DFT results

PBEsol gives the band of the O-H stretch of weakly hydrogen-bonded OH bonded to Si (mixed with the O-H stretch of OH bonded to Si; the higher in wavenumber of 2 such; one mode per cell) at the reacting site after the step O-SiMe3* + AlMe3 → O-AlMe2* + SiMe4 (earlier: SiMe3(NMe2) binds at O-H and loses NMe2 as HNMe2) on Q³ α-cristobalite SiO2(101) surface (4.9 SiOH nm⁻²) (simulation cell of 1.6 nm²) (remark: not checked against measurements; the product may have lower forms) an integrated IR absorption intensity per cell, polarised along the surface normal of 0.6 km/mol.